With MACE-MPA-0 (machine-learned potential), we obtain for Fe7Co5NiPt (space group Amm2) (remark: doubtful: the cell and its end members may not have kept one structure) an energy of mixing from Fe7Co5Ni2 and Fe7Co5Pt2 in the Cmmm structure of -2.163 meV/atom.